Simulation summary

| Crystal | Symmetry | System | Method | Formation energy [eV] |
|---|---|---|---|---|
| PtAu | R-3m | neutral N_i, 32-atom host supercell, Au-rich regime | r²SCAN | 2.10 |
| B3 aluminium arsenide | - | neutral Al_As, 32-atom host supercell, Al-rich regime | MACE-MPA-0 (machine-learned potential) | 1.54 |